First-principles data

F on O's site next to Ga on Al's site in θ-Al2O3 (C2/m) (charge 0, spin 1/2, on the Al site with 4 O at a mean 1.77 Å and the O site with 3 Al at a mean 1.83 Å, about Cs symmetry, nucleus: O with 3 Al at 1.76 to 1.88 Å, 3.19 Å from the atom with the most spin, mean of 2 alike) was studied in HSE06 hybrid DFT (remark: this charge is never the stable one), where its net p spin on the atom (in its PAW sphere) equals 0.009 electrons.
The gallium–aluminum complex (Ga<sub>Hf</sub>–Al<sub>Hf</sub>) in HfZrO<sub>4</sub> (hafnium zirconate) (Pc) (polar orthorhombic phase, Hf and Zr in alternate (001) planes, charge -1, spin 1/2, about C1 symmetry, nucleus: O with 1 Ga at 1.90 Å, 1 Zr at 2.16 Å and 1 Hf at 2.22 Å, 2.91 Å from the atom with the most spin) was studied in HSE06 hybrid DFT (remark: this charge is never the stable one), where its net p spin on the atom (in its PAW sphere) equals 0.020 electrons.